Simulation summary

Q: What does r2SCAN give for Gd2BeO4 (P2_1/c)?
A: The ρ is 8.00 g cm⁻³, the ΔE vs. competing phases is 45 meV atom⁻¹ and the cohesive energy (E_coh) is 6.78 eV/atom.